At the r2SCAN+rVV10 level, a freestanding sheet of γ-gallium selenide (N = 3 layers) (remark: doubtful) shows an electron affinity χ of 3.93 eV. As measured, GaSe (phase not stated) has an electron affinity of 3.35 eV.
According to DFT (PBE), MoAl5(10-10) (P6_322, no. 182) (t_film = 12.8 Å) has a vacuum work function of 4.05 eV.
At the HSE06@PBE level, silver aluminate (P6_3/mmc, no. 194) shows a theoretical E_gap of 2.84 eV. In the lab, AgAlO2 (orthorhombic β, Pna21) shows a band gap of 2.95 eV.
At the DFT (PBEsol) level, P substituting for O (next to 2 Al and 1 Sc) in GaScAl2O6 (Imm2) (1 in 24) (remark: doubtful) shows a theoretical largest eigenvalue gap in the neighborhood of the Fermi level of 0.652 eV.
At the DFT (r2SCAN) level, MoRuNi(001) (C2/m, no. 12) (t_film = 18.0 Å) shows a specific surface energy of 3.07 J/m2.
According to PET-OMat-S (machine-learned potential), neutral Na_Mg in KNaMg2As2 (P4mm, no. 99) (24-atom supercell, referenced to the pure elements) has a formation enthalpy of 1.14 eV.
At the DFT (r2SCAN) level, HfTiNbVO8 (Cm, no. 8) shows a total magnetic moment per atom of 0.17 μ_B/atom.
According to BLYP, TaNbC2 (C2, no. 5) has a density of states N(E) averaged over approximately EF ± 0.4 eV of 0.583 states/eV per atom.